formula; space group; method; remark; SF, summed over both spins [Å⁻²]; mean Fermi velocity vF [×10⁵ m/s]; DOS at EF [states/(eV atom)]
ReCoB; Pnma; PBEsol; "not checked against measurements; the lattice has imaginary phonons at 295 K in one or more functionals"; 21.6; 2.27; 0.636